When orthorhombic rubidium niobium indium phosphide Rb4NbInP4 in I222 (temperature: 300) is calculated with Boltzmann equation in r2SCAN, the mean lattice thermal conductivity at 300 K by the Boltzmann equation in r2SCAN is 1.04 W/(m K), the lattice thermal conductivity in its worst direction at 300 K by the Boltzmann equation in r2SCAN is 0.49 W/(m K), the ratio of the best direction's lattice thermal conductivity to the worst's at 300 K by the Boltzmann equation in r2SCAN is 3.78, the mean width of the phonons, as a share of their frequency, at 300 K by the Boltzmann equation in r2SCAN is 3.69 % and the share of the lattice thermal conductivity that is tunnelling between modes at 300 K by the Boltzmann equation in r2SCAN is 11.85 %.
We ran Boltzmann equation in r2SCAN+rVV10 on hexagonal rubidium beryllium phosphide RbBeP in P63/mmc (temperature: 300) and found that its mean lattice thermal conductivity at 300 K by the Boltzmann equation in r2SCAN is 12.92 W/(m K), its lattice thermal conductivity in r2SCAN with dispersion forces at 300 K in the worst direction is 5.19 W/(m K), its ratio of the lattice thermal conductivity in r2SCAN with dispersion forces at 300 K in the best direction to that in the worst is 3.2, its mean width of the phonons, as a share of their frequency, in r2SCAN with dispersion forces at 300 K is 2.2 % and its share of the lattice thermal conductivity that is tunnelling between modes at 300 K by the Boltzmann equation in r2SCAN is 0.00 %.
When rhombohedral Tl2CuZnScTe4 in R3m (temperature: 300) is calculated with Boltzmann equation in r2SCAN, the mean lattice thermal conductivity at 300 K by the Boltzmann equation in r2SCAN is 0.77 W/(m K), the lattice thermal conductivity in its worst direction at 300 K by the Boltzmann equation in r2SCAN is 0.35 W/(m K), the ratio of the best direction's lattice thermal conductivity to the worst's at 300 K by the Boltzmann equation in r2SCAN is 2.82, the mean width of the phonons, as a share of their frequency, at 300 K by the Boltzmann equation in r2SCAN is 4.70 % and the share of the lattice thermal conductivity that is tunnelling between modes at 300 K by the Boltzmann equation in r2SCAN is 14.63 %.
We ran Boltzmann equation in r2SCAN on orthorhombic zinc beryllium sulfide ZnBe2S3 in Imm2 (temperature: 300) and found that its mean lattice thermal conductivity at 300 K by the Boltzmann equation in r2SCAN is 29.30 W/(m K), its lattice thermal conductivity in r2SCAN at 300 K in the worst direction is 26.5 W/(m K), its ratio of the best direction's lattice thermal conductivity to the worst's at 300 K by the Boltzmann equation in r2SCAN is 1.30, its mean width of the phonons, as a share of their frequency, at 300 K by the Boltzmann equation in r2SCAN is 0.60 % and its share of the lattice thermal conductivity that is tunnelling between modes at 300 K by the Boltzmann equation in r2SCAN is 0.42 %.